First-principles data

[HSE06] hexagonal La2O3 (P-3m1), Cr on La's site, charge +1, spin 1, about C3v symmetry, nucleus: O with 1 Cr at 1.77 Å and 3 La at 2.62 to 2.69 Å, 1.77 Å from the atom with the most spin, mean of 3 alike: principal component of A(¹⁷O) with the smallest absolute value = 5.69 MHz, ¹⁷O HFC principal value Aii (second largest in magnitude) = 9.54 MHz, ¹⁷O A-tensor eigenvalue of largest magnitude = -11.2 MHz, core-polarization contribution to the ¹⁷O isotropic hyperfine coupling constant = 0.12 MHz
[HSE06] HfO₂ (#29), lanthanum–fluorine defect pair (La_Hf–F_O), charge -1, spin 1/2, on the O site with 3 Hf at a mean 2.10 Å, about C1 symmetry, nucleus: O with 4 Hf at 2.12 to 2.22 Å, 2.12 Å from the atom with the most spin (remark: this charge is never the stable one; the electron may be partly the host's own): principal component of A(¹⁷O) with the smallest absolute value = -2.91 MHz, ¹⁷O HFC principal value Aii (second largest in magnitude) = -3.73 MHz, ¹⁷O A-tensor eigenvalue of largest magnitude = -25.5 MHz, core-polarization contribution to the ¹⁷O isotropic hyperfine coupling constant = 4.70 MHz
[HSE06] MgO (#225), nitrogen–nitrogen defect pair (N_O–N_O), charge +2, spin 1, about D2h symmetry, nucleus: O with 6 Mg at 2.09 to 2.17 Å, 2.72 Å from the atom with the most spin, mean of 4 alike: principal component of A(¹⁷O) with the smallest absolute value = -1.17 MHz, ¹⁷O HFC principal value Aii (second largest in magnitude) = 2.85 MHz, ¹⁷O A-tensor eigenvalue of largest magnitude = 3.29 MHz, core-polarization contribution to the ¹⁷O isotropic hyperfine coupling constant = 0.98 MHz
[HSE06] alpha-Al₂O₃ (#167), silver-for-aluminum substitution, charge +1, spin 1/2, about C1 symmetry, nucleus: O with 3 Al at 1.85 to 1.99 Å and 1 Ag at 2.12 Å, 2.12 Å from the atom with the most spin: principal component of A(¹⁷O) with the smallest absolute value = -13.9 MHz, ¹⁷O HFC principal value Aii (second largest in magnitude) = -14.1 MHz, ¹⁷O A-tensor eigenvalue of largest magnitude = -139 MHz, core-polarization contribution to the ¹⁷O isotropic hyperfine coupling constant = 34.8 MHz